K3 Na1 Se8 Sn3 (space group P4/nbm), on the r2SCAN+rVV10 structure; PBE0; theoretical minimum direct band gap: 3.07 eV
filled skutterudite CeRu4P12; rev-vdW-DF2; theoretical minimum direct band gap: 0.17 eV; vs measured: band gap = 0.08 eV (filled skutterudite, NMR)
Ag2 Nb1 P2 S8 (space group Pnma); r2SCAN+D4; theoretical minimum direct band gap: 1.92 eV
titanium oxybromide (TiOBr) (space group Pmmn), on the r2SCAN+U+rVV10 structure; LC-ωPBE; theoretical minimum direct band gap: 8.28 eV; vs measured: band gap = 1.65 eV
Cs2 Hg1 S8 Sn3 (space group P2_12_12_1), on the r2SCAN+rVV10 structure; HISS; theoretical minimum direct band gap: 3.04 eV; vs measured: band gap = 2.72 eV (orthorhombic)
K2Mn(SO4)2·2H2O (space group P-1), on the r2SCAN+U structure; TASK; theoretical minimum direct band gap: 5.58 eV
potassium trimolybdate (K2Mo3O10) (space group C2/c); r2SCANh; theoretical minimum direct band gap: 4.66 eV
indium hydroxide (In(OH)3) (space group R-3), on the r2SCAN structure; DD-r2SCANH with spin-orbit coupling; theoretical minimum direct band gap: 6.61 eV; vs measured: In(OH)3 (Im-3): band gap = 5.17 eV